ZrSi2C3 (Imm2) was studied in PET-OMAD-S (machine-learned potential) (remark: without LO-TO splitting), where its highest Γ-point phonon frequency equals 801 1/cm.

trigonal ZnH₂CdO₂Cl₂ (P3m1, no. 156) was studied in r2SCAN+D4 (remark: without LO-TO splitting), where its highest Γ-point phonon frequency equals 3733 1/cm.